NbW$_3$S$_7$Se [Pm], -0.75% strain applied along the [010] axis by GFN1-xTB (tight binding) → DOS near E$_F$ (about ±0.4 eV) 0.325 states/eV per atom, strain energy per atom 0.440 meV per atom, σ$_{uniaxial}$ (tensile > 0) -1.268 GPa
MoTeO$_6$ [Pmn2$_1$] by GGA-PBE (remark: doubtful) → DOS near E$_F$ (about ±0.4 eV) 0.187 states/eV per atom